[LDA] (010) MgCdTe₂ surface (C2/m), t_film = 8.4 Å: E_vac − E_CBM = 4.71 eV
[HSE12s] cobalt trichloride (R-3), 2D slab, 1L nanosheet: E_vac − E_CBM = 4.71 eV
[sX-LDA] In2S3 (R-3c), (10-10) surface, 5.7 Å film: E_vac − E_CBM = 4.64 eV
[optB88-vdW] (001) dibarium silicide surface (Pnma), t_film = 14.9 Å: E_vac − E_CBM = 2.14 eV
[HSE06] (11-20) Rb₂K₂CdP₂ surface (R-3m), t_film = 5.8 Å: E_vac − E_CBM = 1.26 eV
[r²SCAN+D3(BJ)] In₃GaSe₄ (Cm), 2D slab, 1L nanosheet (remark: doubtful): E_vac − E_CBM = 4.13 eV
[TASK] (11-20) CdGaSbTe surface (R3m), t_film = 4.4 Å: E_vac − E_CBM = 3.07 eV
[PBEsol] GaB2As2Sb (Imm2), (100) surface, 7.1 Å film: E_vac − E_CBM = 4.49 eV
[LDA] (100) sodium aluminum iodide surface (I-4), t_film = 14.3 Å: E_vac − E_CBM = 3.04 eV
[HSE06] (11-20) InGa₃N₂As₂ surface (R3m), t_film = 3.6 Å: E_vac − E_CBM = 3.44 eV
[r²SCAN+D3(BJ)-ATM] NbSe2Cl2 (P-1), sheet, 1 layer: E_vac − E_CBM = 4.13 eV
[HSE06] (11-20) Ga₄NP₂Sb surface (P3m1), t_film = 5.7 Å: E_vac − E_CBM = 4.08 eV
[HSE06] Sn2Ge3S2Se3 (Cm), (010) surface, 7.9 Å film: E_vac − E_CBM = 3.69 eV
[r2SCAN] In2Te3 (R-3c), (10-11) surface, 12.2 Å film: E_vac − E_CBM = 4.63 eV
[r²SCAN+SOC] (010) Ca₃Sc₂HfAs₆ surface (C2/m), t_film = 11.8 Å: E_vac − E_CBM = 3.51 eV
[HSE06] (11-20) Cd₃ZnS₄ surface (R3m), t_film = 6.0 Å: E_vac − E_CBM = 3.66 eV
[revTPSS] PtSbAs (P213), (001) surface, 6.2 Å film: E_vac − E_CBM = 4.51 eV
[r²SCAN+D3(BJ)] silicon monophosphide (R-3m), 2D slab, thickness of 2 layers: E_vac − E_CBM = 4.20 eV
[r2SCAN] (010) BaPbHgO₂Br₂ surface (Cm), t_film = 10.3 Å: E_vac − E_CBM = 2.21 eV
[r²SCAN+D3(BJ)-ATM] WMoS₃Se (Pmc2₁), 2D slab, 1L nanosheet (remark: doubtful): E_vac − E_CBM = 4.28 eV
[r2SCAN] Te₂Se, 2D slab (remark: doubtful): E_vac − E_CBM = 4.99 eV
[PBEsol] (001) SrCoGe₂O₆ surface (C2/c), t_film = 5.3 Å: E_vac − E_CBM = 4.54 eV
[r2SCAN] (010) iridium(IV) fluoride surface (Fdd2), t_film = 11.9 Å: E_vac − E_CBM = 7.18 eV
[PBEsol] (001) perovskite gadolinium indate surface, t_film = 8.3 Å: E_vac − E_CBM = 3.96 eV
[AM05] (11-20) barium tin oxide surface (R-3), t_film = 8.5 Å: E_vac − E_CBM = 2.52 eV; vs expt.: BaSnO3 (Pm-3m): electron affinity 3.91 eV
[HSE06] (100) K₂CuVS₄ surface (Fddd), t_film = 5.3 Å: E_vac − E_CBM = 3.12 eV
[LDA] (001) Zr₅Te₄ surface (I4/m), t_film = 3.8 Å: E_vac − E_CBM = 3.62 eV
[r²SCAN+D3(BJ)] antimony(III) sulfide (P2₁/m), 2D slab, thickness of 2 layers: E_vac − E_CBM = 3.95 eV
[HSE06+D3] TaMoReS₆ (Cm), 2D slab, 1L nanosheet: E_vac − E_CBM = 4.30 eV
[HISS] (100) RbZnInAs₂ surface (C2/m), t_film = 20.2 Å: E_vac − E_CBM = 3.02 eV
[PBEsol] (010) Cd₃Se₂Te surface (Imm2), t_film = 6.6 Å: E_vac − E_CBM = 4.05 eV
[r2SCAN] (110) orthorhombic copper cadmium germanium selenide surface, t_film = 10.4 Å: E_vac − E_CBM = 3.97 eV